DFT results

We ran ωB97M-V/SMD//B3LYP-D4 on the first transition state in the aqueous cleavage of the In-O bond of In(OH)2(H2O)-OIn(OH)2(H2O) (a cluster model of In2O3) by oxalic acid (3 further explicit waters, etchant at 1 mol/L, a path on which the metal first binds the new group; at this point: In-O forms) and found that its In-O Wiberg bond order (forming bond) is 0.15.
When the transition state in the aqueous cleavage of the In-O bond of InCl2(H2O)-OIn(OH)2(H2O) (a cluster model of In2O3) by acid hydrolysis with H3O⁺ (3 further explicit waters, etchant at 1 mol/L, hydrolysis; at this point: In-O breaks) is calculated with ωB97M-V/SMD//B3LYP-D4, the In-O Wiberg bond order (bond to the leaving group) is 0.07, the intrinsic atomic orbital charge on the central In is 1.36 e and the intrinsic atomic orbital charge on the leaving O is -0.90 e.